DFT results

| Crystal | Space group | Theory | Result |
|---|---|---|---|
| SrLuCuTe3 | Cmcm | r2SCAN+rVV10 | principal EFG component Vzz at the Sr site -2.17 ×10²¹ V/m²; EFG asymmetry parameter η at the Sr site 0.44; absolute value of the nuclear quadrupole coupling constant of strontium 16.0 MHz; highest Sr NQR frequency 2.63 MHz; principal EFG component Vzz at the Lu site -2.40 ×10²¹ V/m²; EFG asymmetry parameter η at the Lu site 0.83 |
| Sn3Pd2RhLa3 | P-62m, no. 189 | DFT-r2SCAN | principal EFG component Vzz at the La site 6.51 ×10²¹ V/m²; EFG asymmetry parameter η at the La site 0.36; absolute value of the nuclear quadrupole coupling constant of lanthanum 32.4 MHz; highest La NQR frequency 6.85 MHz; principal EFG component Vzz at the Rh site 3.04 ×10²¹ V/m²; EFG asymmetry parameter η at the Rh site 0.00 |
| Zr6NbRh5 | Immm | DFT-r2SCAN | principal EFG component Vzz at the Nb site 0.49 ×10²¹ V/m²; EFG asymmetry parameter η at the Nb site 0.14; absolute value of the nuclear quadrupole coupling constant of niobium 3.77 MHz; highest Nb NQR frequency 0.628 MHz |
| RuAlF6 | R-3, no. 148 | DFT-r2SCAN | principal EFG component Vzz at the Al site -0.172 ×10²¹ V/m²; EFG asymmetry parameter η at the Al site 0.00; absolute value of the nuclear quadrupole coupling constant of aluminum 0.610 MHz; highest Al NQR frequency 0.183 MHz; principal EFG component Vzz at the Ru site 20.3 ×10²¹ V/m²; EFG asymmetry parameter η at the Ru site 0.00 |
| KPdNpTe3 | P21/m | r2SCAN+rVV10 | principal EFG component Vzz at the K site 0.49 ×10²¹ V/m²; EFG asymmetry parameter η at the K site 0.58; absolute value of the nuclear quadrupole coupling constant of potassium 0.712 MHz; highest K NQR frequency 0.376 MHz; principal EFG component Vzz at the Pd site 9.88 ×10²¹ V/m²; EFG asymmetry parameter η at the Pd site 0.98 |
| MgPd4GaAl2 | R-3m | DFT-r2SCAN | principal EFG component Vzz at the Mg site 0.04 ×10²¹ V/m²; EFG asymmetry parameter η at the Mg site 0.00; absolute value of the nuclear quadrupole coupling constant of magnesium 0.208 MHz; highest Mg NQR frequency 0.062 MHz; principal EFG component Vzz at the Ga site -1.05 ×10²¹ V/m²; EFG asymmetry parameter η at the Ga site 0.00 |
| InFeRh2 | P4/mmm, no. 123 | DFT-r2SCAN | principal EFG component Vzz at the Rh site -1.28 ×10²¹ V/m²; EFG asymmetry parameter η at the Rh site 0.90; principal EFG component Vzz at the Fe site 1.86 ×10²¹ V/m²; EFG asymmetry parameter η at the Fe site 0.00; principal EFG component Vzz at the In site 2.32 ×10²¹ V/m²; EFG asymmetry parameter η at the In site 0.00 |
| CuPt6Y2B | R-3m, no. 166 | DFT-r2SCAN | principal EFG component Vzz at the Y site 3.78 ×10²¹ V/m²; EFG asymmetry parameter η at the Y site 0.00; principal EFG component Vzz at the Cu site -6.44 ×10²¹ V/m²; EFG asymmetry parameter η at the Cu site 0.00; absolute value of the nuclear quadrupole coupling constant of copper 34.3 MHz; highest Cu NQR frequency 17.1 MHz |
| LaAg2Al10 | Fmmm | DFT-r2SCAN | principal EFG component Vzz at the La site 1.11 ×10²¹ V/m²; EFG asymmetry parameter η at the La site 0.93; absolute value of the nuclear quadrupole coupling constant of lanthanum 5.53 MHz; highest La NQR frequency 1.07 MHz; principal EFG component Vzz at the Ag site -3.78 ×10²¹ V/m²; EFG asymmetry parameter η at the Ag site 0.39 |
| AgYS2 | P2/m, no. 10 | DFT-r2SCAN | principal EFG component Vzz at the Ag site 6.92 ×10²¹ V/m²; EFG asymmetry parameter η at the Ag site 0.88 |
| Sr4SeBr6 | P4_2/nmc, no. 137 | r2SCAN+rVV10 | principal EFG component Vzz at the Sr site -5.77 ×10²¹ V/m²; EFG asymmetry parameter η at the Sr site 0.03; absolute value of the nuclear quadrupole coupling constant of strontium 42.6 MHz; highest Sr NQR frequency 7.09 MHz; principal EFG component Vzz at the Se site 1.89 ×10²¹ V/m²; EFG asymmetry parameter η at the Se site 0.00 |
| ZrSe2S | P2_1/m, no. 11 | r2SCAN+rVV10 | principal EFG component Vzz at the Zr site 0.89 ×10²¹ V/m²; EFG asymmetry parameter η at the Zr site 0.07; absolute value of the nuclear quadrupole coupling constant of zirconium 3.77 MHz; highest Zr NQR frequency 1.13 MHz; principal EFG component Vzz at the S site 20.7 ×10²¹ V/m²; EFG asymmetry parameter η at the S site 0.10 |